Compound  System  Method  Remark  Number of contacts per unit area between film Ba and electrode Pt atoms [per nm²]  Smallest interatomic separation between film-side Ba and electrode-side Pt [Å]  Average length of interfacial contacts between Ba atoms of the film and Pt atoms of the electrode [Å]
metal-ferroelectric-metal stack of (001)-oriented P4mm BaTiO₃ and Pt(001) electrodes at zero bias  17 cation planes thick, ending in BaO, fcc Pt strained to fit the film, abrupt single-domain model, at the interface that the polarization points toward  r2SCAN+rVV10  not checked against measurements  31.8  3.16  3.99